r²SCAN+U gives CrHfF6 (chromium hafnium fluoride) (space group #139) an avg. Bader charge (Cr) of 1.67 e, an avg. Bader charge (Hf) of 2.93 e and an avg. Bader charge (F) of -0.77 e. DFT (r2SCAN) predicts that Na3Np2NbN6 (sodium neptunium niobium nitride) (space group #2) has an avg. Bader charge (Na) of 0.85 e, an avg. Bader charge (Np) of 2.21 e, an avg. Bader charge (Nb) of 2.35 e and an avg. Bader charge (N) of -1.55 e. r²SCAN+rVV10 predicts that SnF4 (tin fluoride) (space group #65) has an avg. Bader charge (Sn) of 2.82 e and an avg. Bader charge (F) of -0.70 e. DFT (r2SCAN) predicts that KLi4Ag3F12 (potassium lithium silver fluoride) (space group #204) has an avg. Bader charge (K) of 0.89 e, an avg. Bader charge (Li) of 0.92 e, an avg. Bader charge (Ag) of 1.33 e and an avg. Bader charge (F) of -0.71 e.